First-principles data

An O atom (bonded to 2 Ga and 1 Zn at 1.81 to 1.98 Å) in low-density amorphous structure of InGaZnO4 at 4.75 grams per cubic centimetre (quenched, defect-free, sample ID 3) was studied in HSE06 on r2SCAN geometries (remark: such values missed their lab check; a learned potential made the glass), where its quadrupole coupling C_Q of ¹⁷O equals 5.77 MHz.